Simulation summary

[DFT-PBEsol] Ag2 Br6 Sn1 [Fm3̄m]: minimum optical phonon frequency ω_min at the Γ point (imaginary modes negative) = -97.01 cm^-1
[DFT-PBE] Ir1 Ru1 [P6̄m2], ε_biax = -1.2% in the (0001) plane: minimum optical phonon frequency ω_min at the Γ point (imaginary modes negative) = 156.8 cm^-1
[PET-OMat-S (machine-learned potential)] CdZnSSe [P3m1], -1.6% uniaxial strain along [0001]: minimum optical phonon frequency ω_min at the Γ point (imaginary modes negative) = 46.28 cm^-1
[EAM (force field)] Al3 Ni2 [P3̄m1], cell parameters taken from Pt₂Al₃: minimum optical phonon frequency ω_min at the Γ point (imaginary modes negative) = 102.5 cm^-1
[DFT-PBEsol] delta-TiH2 [Fm-3m], +1.2% uniaxial strain along [111]: minimum optical phonon frequency ω_min at the Γ point (imaginary modes negative) = 1129 cm^-1
[PET-MAD-S 1.6+D3(BJ) (machine-learned potential)] N2 Pb1 Si1 [R3m]: minimum optical phonon frequency ω_min at the Γ point (imaginary modes negative) = 128.8 cm^-1
[MACE-MPA-0+D3(BJ) (machine-learned potential)] ordered Cd₀.₂₅Zn₀.₇₅O [R3m]: minimum optical phonon frequency ω_min at the Γ point (imaginary modes negative) = 42.07 cm^-1
[DFT-PBEsol] Hf1 O8 Si1 Sn2 [Cmmm], +3% equibiaxial strain in (001), other strain components zero: minimum optical phonon frequency ω_min at the Γ point (imaginary modes negative) = 105.9 cm^-1, ε∞ (isotropic average) = 4.574, directionally averaged long-wavelength refractive index = 2.139
[DFT-r2SCAN] Cd1 Ge1 O4 Sn2, atomically thin sheet: minimum optical phonon frequency ω_min at the Γ point (imaginary modes negative) = -192.9 cm^-1
[WC] S2 Te1 Zn3 [I4̄m2]: minimum optical phonon frequency ω_min at the Γ point (imaginary modes negative) = 51.61 cm^-1
[PET-OMAD-S (machine-learned potential)] Ag3 Ga3 Sn2 [Pmm2]: minimum optical phonon frequency ω_min at the Γ point (imaginary modes negative) = 30.13 cm^-1
[PET-OMat-S (machine-learned potential)] Br2 Cl1 Cu1 Li2 [P3m1]: minimum optical phonon frequency ω_min at the Γ point (imaginary modes negative) = -52.66 cm^-1
[DFT-PBE] Ca3NP [Pm-3m]: minimum optical phonon frequency ω_min at the Γ point (imaginary modes negative) = 91.31 cm^-1
[DFT-PBEsol] hafnium disulfide, atomically thin sheet, in-plane uniaxial ε = +3%, ⊥ shortest lattice translation, other dimensions kept constant: minimum optical phonon frequency ω_min at the Γ point (imaginary modes negative) = 147.8 cm^-1
[PET-OMat-S (machine-learned potential)] LaBiFe2O6 [R3]: minimum optical phonon frequency ω_min at the Γ point (imaginary modes negative) = 91.69 cm^-1
[MACE-MPA-0 (machine-learned potential)] O1 Sn1 Ti2 [Cmmm]: minimum optical phonon frequency ω_min at the Γ point (imaginary modes negative) = 23.26 cm^-1